[EAM (force field)] Ni1 Pd1 Ti2 [Pm, #6] (remark: doubtful): lowest q = 0 optical phonon frequency ν_opt (minus sign if imaginary) = 83.42 1/cm
[PET-OMat-S (machine-learned potential)] La3PbN2 [I4/mmm]: lowest q = 0 optical phonon frequency ν_opt (minus sign if imaginary) = 61.00 1/cm
[HSE] Cu4 Sb1 Sn1 [P4mm, #99]: lowest q = 0 optical phonon frequency ν_opt (minus sign if imaginary) = 73.95 1/cm
[SevenNet-l3i5 (machine-learned potential)] CuTiF6 [I4/m]: lowest q = 0 optical phonon frequency ν_opt (minus sign if imaginary) = -35.64 1/cm
[PET-OMAD-S+D3(BJ) (machine-learned potential)] Al4 B1 In1 N12 Sc6 [Cm, #8]: lowest q = 0 optical phonon frequency ν_opt (minus sign if imaginary) = -457.4 1/cm
[SevenNet-l3i5 (machine-learned potential)] Sn3SbO4F3 [R3]: lowest q = 0 optical phonon frequency ν_opt (minus sign if imaginary) = 55.07 1/cm
[PET-OMat-S (machine-learned potential)] Ag1 Al5 Ni4 [P4/mmm, #123]: lowest q = 0 optical phonon frequency ν_opt (minus sign if imaginary) = 63.69 1/cm
[MACE-MPA-0 (machine-learned potential)] Hf2 In1 O6 Rb1 [P4/mmm, #123]: lowest q = 0 optical phonon frequency ν_opt (minus sign if imaginary) = -51.43 1/cm
[r2SCAN+D3(BJ)-ATM] 4H-GeC, [0001] axis strained uniaxially by -4.5%: lowest q = 0 optical phonon frequency ν_opt (minus sign if imaginary) = 122.5 1/cm, ⟨ε∞⟩ = 7.389, direction-averaged n(0) = 2.718, double refraction (ne − no) = -0.071
[GGA-PBEsol] Ba1 Bi1 Cd1 Cl1 [P4/nmm, #129]: lowest q = 0 optical phonon frequency ν_opt (minus sign if imaginary) = 23.58 1/cm
[GGA-PBEsol] Ag7Cu [C2/m]: lowest q = 0 optical phonon frequency ν_opt (minus sign if imaginary) = 57.92 1/cm
[EAM (force field)] Fe4 Pd2 Pt3 [C2/m, #12]: lowest q = 0 optical phonon frequency ν_opt (minus sign if imaginary) = 66.62 1/cm
[GGA-PBEsol] Au3 Ca2 Ga1 [R-3m, #166]: lowest q = 0 optical phonon frequency ν_opt (minus sign if imaginary) = 42.40 1/cm
[PET-OMAD-S+D3(BJ) (machine-learned potential)] C20H8S2 [P2_1/c, #14], at 3 GPa (remark: doubtful: it relaxed to a cell whose proportions differ from the given one's by over 8%): lowest q = 0 optical phonon frequency ν_opt (minus sign if imaginary) = 58.30 1/cm
[MACE-MPA-0 (machine-learned potential)] Cd4 S3 Te2 Zn1 [Cm, #8]: lowest q = 0 optical phonon frequency ν_opt (minus sign if imaginary) = 39.75 1/cm
[GGA-PBEsol] Ge1 Mg2 O4 Zn1 [C2/m, #12]: lowest q = 0 optical phonon frequency ν_opt (minus sign if imaginary) = -77.47 1/cm, strong optical absorption onset E_onset at 10 μm⁻¹ = 2.720 eV, reflectance R at λ = 589 nm = 20.39 %, refractive index at 589 nm = 2.646, absorption index k at 589 nm = 0.000, refractive index at 193 nm = 1.860
[HSE] Cu2 Ni2 Sn3 [Amm2, #38]: lowest q = 0 optical phonon frequency ν_opt (minus sign if imaginary) = 57.50 1/cm
[GGA-PBEsol] Mo1 Nb2 V3 [R-3m, #166]: lowest q = 0 optical phonon frequency ν_opt (minus sign if imaginary) = 174.1 1/cm
[GGA-PBEsol] ordered Hf0.2Zr0.8N [I4/mmm, #139]: lowest q = 0 optical phonon frequency ν_opt (minus sign if imaginary) = 102.5 1/cm
[MACE-MPA-0 (machine-learned potential)] Al2CoCu2 [I4/mmm]: lowest q = 0 optical phonon frequency ν_opt (minus sign if imaginary) = 136.8 1/cm
[r²SCAN] Cd1 H12 O9 Te1 [R3, #146]: lowest q = 0 optical phonon frequency ν_opt (minus sign if imaginary) = 55.67 1/cm
[GGA-PBEsol] HfTiNi2Ge4 [P4mm]: lowest q = 0 optical phonon frequency ν_opt (minus sign if imaginary) = 94.48 1/cm
[SevenNet-l3i5 (machine-learned potential)] AgCu2BiSe4 [I-42m]: lowest q = 0 optical phonon frequency ν_opt (minus sign if imaginary) = 33.90 1/cm
[r²SCAN] S2 Sn1 Sr1 [R-3m, #166]: lowest q = 0 optical phonon frequency ν_opt (minus sign if imaginary) = 28.84 1/cm